Within RPBE on r2SCAN geometries, vacancy-mediated migration of Pt in AlOs (space group Pm$\bar{3}$m) (substitutional on the Al site, paired with V_Al) (remark: the same calculation in r2SCAN missed its lab check; a lower, disordered structure isn't counted; an upper bound) is found to have an activation energy of diffusion at a fixed vacancy concentration of 3.32 eV.

the aqueous cleavage of the Ge-O bond of GeH3-OH by HF (3 further explicit waters, etchant at 1 mol/L, associative path) was studied in ωB97M-V/SMD//B3LYP-D4 (remark: this method missed its lab check), where its continuum solvation part of the Gibbs energy barrier at 25 °C equals -27.3 kJ/mol and its thermal enthalpy part of the Gibbs energy barrier at 25 °C equals -0.7 kJ/mol.